At the r²SCAN on r²SCAN+rVV10 geometries level, a surface Al atom (bonded to F and 4 O, and to P of the adsorbate; 1.8 Å below the adsorbate-free surface's top heavy atom) beside intact adsorbed PH3 on amorphous Al2O3 with 7.2 F atoms/nm² (adsorbed at an areal density of 0.90/nm²) (remark: one small patch, and a learned potential made the glass; the surface is metastable, as it has a lower form) shows a ground-state partial charge on Al from Bader analysis of 2.50 e and a Bader charge on core-ionised Al, counting the hole's positive charge of 2.83 e.